Computed values

monoclinic Y4Ga3Si in Cm | DFT-r2SCAN | density 5.272 g/cm³ | mean distance to the nearest neighbour 2.791 Å | lattice constant a 8.654 Å | lattice constant b 8.023 Å | lattice constant c 5.797 Å | β of the conventional cell 111.9 °
1T-TiS2, under +1.2% shear between [1-100] and [11-20] | r²SCAN+rVV10 (remark: doubtful: the gap is so narrow that the bands may be crossed or inverted) | theoretical smallest direct gap 0.533 eV